First-principles data

| compound | space group | case | theory | remark | result |
|---|---|---|---|---|---|
| Sr3IrO6 | P21/c | - | HSE06 | - | calculated minimum direct band gap 2.09 eV |
| rhombohedral GaSiTe | R3̄m, #166 | start: r²SCAN | G₀W₀@r²SCAN | - | lowest direct r2SCAN+G0W0 bandgap 1.91 eV; ΔEg (direct minus fundamental, G0W0 from r²SCAN) 0.45 eV |
| MgCdSn2P4 | I-4 | - | the study of doping limits (r²SCAN, against HSE06's band edges) | - | n-type Fermi-level pinning position below the conduction band edge -0.05 eV; p-type pinning level E_pin − E_VBM 0.50 eV |
| cubic NaCaIrH₆ | F4̄3m, #216 | - | r2SCAN | - | average volume per atom 10.3 Å^3/atom |
| triclinic Ca₇Zn₂₄GeO₃₂ | P1, #1 | (11̄1) slab | r2SCAN | - | surface energy γ 0.75 J m-2 |
| triclinic BaMg₇Zn₂₄O₃₂ | P1, #1 | - | r²SCANh | - | average volume per atom 12.0 Å^3/atom |
| orthorhombic CsZnTl₄ | Immm, #71 | - | r2SCAN | - | total magnetic moment per atom 0.00 μ_B/atom |
| monoclinic Zr₂NiAs | P2₁/m, #11 | - | r2SCAN | - | bulk elastic modulus 150 GPa |
| ErWN2 | Pnma | neutral N vacancy | r2SCAN | 4f moments left out | vacancy-induced change in total magnetic moment 0.00 μB |
| Ca2HfO4 | Pbca | neutral O vacancy | r2SCAN | - | vacancy-induced change in total magnetic moment 0.00 μB |
| orthorhombic Bi₂₄V₂O₄₁ | P222, #16 | Na_{Bi} | the study of a defect (r²SCAN, against HSE06's band edges) | - | formation energy of the defect with the Fermi level at mid-gap, under growth conditions that favour it 0.26 eV |
| KTP-type KSnO(AsO₄) | - | - | r2SCAN | - | shear modulus of elasticity 41 GPa; E 104 GPa |